First-principles data

Formula; Space group; Case; Functional; Remark; Result
Co6AgCu7; Amm2; Pt substituting for Co (site 3 of 6), 16.7% Pt; PBEsol; -; "lattice parameter along the a axis 4.111 angstrom; unit-cell parameter b 2.561 angstrom; unit-cell edge length c 31.25 angstrom; mean dopant-site bond length (CN = 12) 2.619 angstrom; relative change in mean atomic volume 3.512 %"
ZrTa3Ir4Si4; Pm; neutral Ta-site vacancy (next to 6 Ir, 5 Si, 2 Ta and 2 Zr), supercell size: 24 atoms; vdW-DF-cx; -; density of states within about 0.4 eV of the Fermi energy 0.514 states/eV per atom
CaZn2GaAl; Imm2; (100)-oriented surface, film thickness 12.2 Å; vdW-DF-cx; doubtful; density of states within about 0.2 eV of the Fermi energy 0.413 states/eV per atom
Ba2SrAu; P4/mmm; Ca substituting for Ba, 1 in 16; AM05; -; density of states within about 0.4 eV of the Fermi energy 1.052 states/eV per atom
SiS2; -; sheet; mBEEF; -; electron affinity χ 5.03 eV
UAsS; I4/mmm; neutral As vacancy, 30-atom cell; r²SCAN; doubtful; total magnetic moment per cell 26.05 Bohr magnetons
KAuCl2; P63/mmc; (11-20)-oriented surface, film thickness 12.4 Å; PBEsol; -; γ_surf 0.10 J/m2
Ta5AlSi2; Fmmm; Pb substituting for Al, 1 in 4; r²SCAN; -; substitutional energy 2.14 eV
Nb4VN5; P-6m2; H dopant on a N site (site 2 of 3), 1 in every 20 substituted; r2SCAN+D3(BJ); -; density of states within about 0.4 eV of the Fermi energy 0.233 states/eV per atom
HfAs; R3m; neutral interstitial Hf, supercell size: 28 atoms; optB88-vdW; -; density of states within about 0.4 eV of the Fermi energy 0.429 states/eV per atom
Sr2Ca2Au; C2/m; Y dopant on a Sr site, 1 in every 12 substituted; HSE12s; doubtful: the cells may differ in a second way, such as a distortion that only some of them made, so their differences needn't come from the stated change; density of states within about 0.4 eV of the Fermi energy 0.884 states/eV per atom
VCo3; Pm-3m; Au dopant on a Co site, 1 in every 24 substituted; PET-OMat-S (machine-learned potential); -; substitutional energy 0.87 eV